Calculated properties

clean (001) face of TiSi2 in the C54 structure, surface Ti atom (bonded to 8 Si, and to O of the adsorbate; level with the adsorbate-free surface's top heavy atom; one of 2 alike) beside intact adsorbed hexafluoroacetylacetone (enol), θ = 0.64 nm⁻² | RPBE ΔSCF on r²SCAN+rVV10 geometries (remark: its lab check passed, but had no case like this; the thin slab distorts; the surface is metastable, as it has a lower form) | ΔEB(Ti 2p3/2) relative to the substrate line 0.58 eV
TiN(111) with a mixed O/OH termination (O:OH = 2:1) filling all sites of the next N layer, surface Ti atom (bonded to 3 O, and to O and 2 Cl of the adsorbate; 1.1 Å above the adsorbate-free surface's top heavy atom) beside intact adsorbed MoOCl4, θ = 1.08 nm⁻² | r²SCAN ΔSCF on r²SCAN+rVV10 geometries (remark: its lab check passed, but had no case like this; an idealized termination; a bond of the surface opens; may include a change of magnetic state) | ΔEB(Ti 2p3/2) relative to the substrate line 0.12 eV | Ti 2p3/2 core-level shift from the substrate line (final-state part only) -0.17 eV
TiO2(001) (anatase, hydroxylated, terminal OH at 4.7 nm⁻²), Ti atom (in Cl3Ti; bonded to 3 Cl, and to 2 O of the surface) of the adsorbed product of the step O-H* + TiCl4 → O-TiCl3* + HCl, θ = 0.78 nm⁻² | r²SCAN ΔSCF on r²SCAN+rVV10 geometries (remark: not checked against measurements; the real surface's full reconstruction is left out; the product may have lower forms; less sure, as electrons probably drifted into a level that the hole pulls down; less sure for a transition metal in a compound) | Ti 2p3/2 BE shift from Ti with 4 bonded Cl neighbors in TiCl4 vapor -1.58 eV | final-state relaxation contribution to the Ti 2p3/2 chemical shift from titanium bonded to 4 chlorine atoms in the free TiCl4 molecule -1.24 eV
amorphous Al2O3 with 7.2 OH per nm², Ti atom (bonded to 4 F, and to 3 O of the surface) of intact adsorbed TiF4, coverage 0.90 per nm² | HSE06 ΔSCF on r²SCAN+rVV10 geometries (remark: not checked against measurements; one small patch, and a learned potential made the glass; the surface is metastable, as it has a lower form; partly dissociated, with a bond stretched by over 18%; a bond of the surface opens; less sure, as electrons probably drifted into a level that the hole pulls down; less sure for a transition metal in a compound) | Ti 2p3/2 BE shift from Ti with 4 bonded F neighbors in TiF4 vapor -3.20 eV
amorphous HfO2 with 6.7 OH groups/nm², Ti atom (bonded to 4 Cl, and to O of the surface) of intact adsorbed TiCl4, θ = 0.84 nm⁻² | PBEsol ΔSCF on r²SCAN+rVV10 geometries (remark: not checked against measurements; one small patch, and a learned potential made the glass; a bond of the surface opens; less sure for a transition metal in a compound) | Ti 2p3/2 BE shift from Ti with 4 bonded Cl neighbors in TiCl4 vapor -2.91 eV